Simulation summary

[r²SCAN+rVV10] BeAl2Sn2N4 (Pmc2_1): crystallographic density Dx = 5.25 g/cc, decomposition energy ΔEd (compound minus competing phases) = 61 meV/atom, crystal binding energy relative to isolated atoms = 5.09 eV atom⁻¹, DOS at the Fermi level = 0.08 per eV per atom
[r2SCAN] TiMoMn2Si2 (Pmc21): crystallographic density Dx = 6.38 g/cc, decomposition energy ΔEd (compound minus competing phases) = -11 meV/atom, crystal binding energy relative to isolated atoms = 4.87 eV atom⁻¹, DOS at the Fermi level = 0.41 per eV per atom
[r²SCAN+U] IrV2O6 (P-31m): crystallographic density Dx = 7.32 g/cc, DOS at the Fermi level = 0.343 per eV per atom
[r2SCAN] PdAgGa2 (C2/m): crystallographic density Dx = 8.76 g/cc, decomposition energy ΔEd (compound minus competing phases) = 32 meV/atom, crystal binding energy relative to isolated atoms = 3.47 eV atom⁻¹, DOS at the Fermi level = 0.31 per eV per atom
[rev-vdW-DF2] K3TaSe5 (P21): crystallographic density Dx = 4.60 g/cc, decomposition energy ΔEd (compound minus competing phases) = 41 meV/atom, DOS at the Fermi level = 0.50 per eV per atom
[r2SCAN] Ti5Si2O (C2/m): crystallographic density Dx = 4.63 g/cc, decomposition energy ΔEd (compound minus competing phases) = 50 meV/atom, crystal binding energy relative to isolated atoms = 5.67 eV atom⁻¹, DOS at the Fermi level = 0.46 per eV per atom
[r2SCAN] SrMoSiO6 (P-1): crystallographic density Dx = 3.66 g/cc, decomposition energy ΔEd (compound minus competing phases) = 72 meV/atom, crystal binding energy relative to isolated atoms = 6.02 eV atom⁻¹
[r2SCAN] LaBiO2 (Cccm): crystallographic density Dx = 7.39 g/cc, decomposition energy ΔEd (compound minus competing phases) = 60 meV/atom, crystal binding energy relative to isolated atoms = 5.51 eV atom⁻¹, DOS at the Fermi level = 0.13 per eV per atom
[r²SCAN+rVV10] ZrWSe4 (P312): crystallographic density Dx = 6.80 g/cc, decomposition energy ΔEd (compound minus competing phases) = 14 meV/atom, crystal binding energy relative to isolated atoms = 5.28 eV atom⁻¹
[r²SCAN+rVV10] Bi2B9S9 (P-1): crystallographic density Dx = 3.87 g/cc, decomposition energy ΔEd (compound minus competing phases) = 39 meV/atom, crystal binding energy relative to isolated atoms = 4.88 eV atom⁻¹
[r²SCAN+U] AgTiO2 (Pmmn): crystallographic density Dx = 5.96 g/cc, decomposition energy ΔEd (compound minus competing phases) = 72 meV/atom, DOS at the Fermi level = 0.11 per eV per atom
[r²SCAN+rVV10] Mg3SbP (P2_1/m): crystallographic density Dx = 3.32 g/cc, decomposition energy ΔEd (compound minus competing phases) = 50 meV/atom, crystal binding energy relative to isolated atoms = 2.96 eV atom⁻¹
[r2SCAN] Rh5(BF4)F14 (P-1): crystallographic density Dx = 5.15 g/cc, crystal binding energy relative to isolated atoms = 4.05 eV atom⁻¹
[r²SCAN+rVV10] TiP (Fm-3m): crystallographic density Dx = 4.26 g/cc, crystal binding energy relative to isolated atoms = 5.47 eV atom⁻¹, DOS at the Fermi level = 0.625 per eV per atom [experimental value: TiP (phase not stated): density = 4.08 g/cm³ (hexagonal)]
[r2SCAN] CaAg4MgO4 (P-3m1): crystallographic density Dx = 7.07 g/cc, decomposition energy ΔEd (compound minus competing phases) = 112 meV/atom, crystal binding energy relative to isolated atoms = 3.89 eV atom⁻¹, DOS at the Fermi level = 0.31 per eV per atom
[r2SCAN] ScGaAl2O6 (R3): crystallographic density Dx = 4.61 g/cc, decomposition energy ΔEd (compound minus competing phases) = 50 meV/atom, crystal binding energy relative to isolated atoms = 6.20 eV atom⁻¹